DFT results

1. BaPdZnSb2 (P4/nmm), (110) surface, 9.5 Å film: r2SCAN average DOS within approximately ±0.2 eV of the Fermi level 0.384 states/eV per atom
2. (100)-oriented ThCuPO surface (P4/nmm), 7.7 Å thick film: PBEsol average DOS within approximately ±0.2 eV of the Fermi level 0.259 states/eV per atom